Simulation summary

[DFT (PBEsol)] Pb2SSnSrTe3 in Pm, No. 6, uniaxially strained by -1% along [100]: calculated smallest direct gap = 0.646 eV
[r²SCAN+rVV10] Br12OsS2 in C2/m, No. 12 (remark: doubtful: it includes the strain energy of another functional's geometry): formation energy = -0.34 eV/atom
[DFT (PBEsol)] FeIn in P6/mmm, No. 191, collinear up-up-down state: mean distance to the nearest neighbour = 2.631 Å
[hybrid DFT (HSE06)] reidite (ZrSiO4) in I41/a: formation energy = -3.26 eV/atom; vs expt.: ZrSiO4 (tetragonal, I41/amd): formation enthalpy = -1990 kJ/mol
[DFT (PBEsol)] BGaV2 in P63/mmc, No. 194: lowest optical phonon at the zone centre (negative if imaginary) = 99.95 cm⁻¹
[DFT (r2SCAN)] HfMn2Ta in Fm-3m, No. 225 (remark: doubtful: it includes the strain energy of another functional's geometry): energy relative to the P4/mmm order = 5.999 meV/atom
[optB86b-vdW] C12H11Cl3CoN6 in P-1, at 0.5 GPa: calculated band gap = 0.96 eV
[MN12-L] IrRe3 in Pm-3m, No. 221, (001) in-plane biaxial strain of +1%: calculated band gap = 0.00 eV
[CAM-B3LYP] HKP in P1, No. 1, +3% axial strain along [100] at fixed cross-section: calculated band gap = 5.58 eV
[DFT (r2SCAN)] AgAlTe4Zr in I-4, No. 82: volume = 34.9 Å³/atom
[DFT (r2SCAN)] C4Cr4Sc in I4/m, No. 87: lattice constant a = 7.757 Å, lattice constant c = 3.069 Å, density = 5.413 g/cm³, mean distance to the nearest neighbour = 1.958 Å, shortest distance from Cr to its first shell of neighbours = 1.889 Å, longest distance from Cr to its first shell of neighbours = 1.950 Å
[G0W0+BSE] SbN2F5 in Immm: binding energy of the lowest direct exciton = 3.953 eV, energy of the lowest bright exciton = 6.850 eV, refractive index at 589 nm with excitons = 1.349